DFT results

## TaN [P-6m2], WC-type structure, in hydrostatic tension
DFT (r2SCAN) results
remark: past the first instability in r2SCAN
smallest elastic wave modulus under an average linear strain of 12%: -1.1 GPa

## Si₃N₄ [P6₃/m], β-Si3N4-type structure, in hydrostatic tension
DFT (r2SCAN) results
smallest elastic wave modulus under an average linear strain of 12%: 85.8 GPa